Computed values

1. Co8 Pd1 (space group I4/mmm): hybrid DFT (HSE06) (remark: doubtful: the cell isn't fully relaxed) cell volume per atom 12.4 Å^3/atom
2. Br6 Pb2 Sn1 (space group R-3m), P = 3 GPa: hybrid DFT (HSE06) calculated band-gap energy 2.72 eV
3. Hf1 In1 Ti1 Zn1 (space group P4mm), +1.2% (001) biaxial strain: hybrid DFT (HSE06) cell volume per atom 18.6 Å^3/atom
4. Au2Ag8InSb (space group C2/m): hybrid DFT (HSE06) formation energy -0.05 eV per atom
5. Bi4 Cd1 In4 S1 (space group R3m): DFT (r2SCAN) theoretical density 6.640 g/cm^3, mean nearest-neighbor separation 2.806 Å, lattice parameter along the a axis 4.692 Å, unit cell dimension c 56.65 Å, average nearest-neighbor distance at the 4-coordinate Bi site 2.897 Å
6. MgPtCuSn (space group F-43m): PET-OMAD-S (machine-learned potential) (remark: without LO-TO splitting) highest-frequency Γ mode without LO–TO splitting 254 1/cm
7. ordered Cd₀.₃₇₅Hg₀.₂₅Zn₀.₃₇₅S (space group P3m1), -3% (0001) biaxial strain: DFT (r2SCAN) frequency of the lowest Γ-point optical mode (negative values denote imaginary frequencies) 14.86 1/cm
8. Al1 Mn3 Si2 (space group Cmmm), lattice fixed to that of Mn₃Ga₂Al: DFT (r2SCAN) frequency of the lowest Γ-point optical mode (negative values denote imaginary frequencies) 166.1 1/cm
9. Li4OBr2 (space group I4/mmm), +1.5% uniaxial strain along [110]: TASK calculated band-gap energy 7.35 eV
10. Hf1 In1 Ru2 (space group Fm-3m): RPA@r2SCAN formation energy -0.47 eV per atom
11. ordered AlP₀.₁₂₅As₀.₈₇₅ (space group R3m): DFT-PBEsol elastic stiffness c13 38.95 GPa, elastic stiffness c33 143.9 GPa, elastic stiffness c44 35.51 GPa, Voigt-Reuss-Hill Poisson ratio ν_VRH 0.269, empirical Vickers hardness estimate 6.081 GPa, speed of sound (longitudinal, polycrystalline) 5.993 km/s
12. rhombohedral barium titanium oxide (space group R3m), +2.25% axial strain along [11-20] at fixed cross-section: DFT-PBEsol frequency of the lowest Γ-point optical mode (negative values denote imaginary frequencies) 144.2 1/cm, relative permittivity εr (electronic contribution, averaged over directions) 5.831, mean long-wavelength refractive index 2.415; vs lab value: unstrained BaTiO3 (P4mm): electronic permittivity 5.76 (approximate, square of visible refractive index 2.4); unstrained BaTiO3 (perovskite): refractive index 2.4 (optical)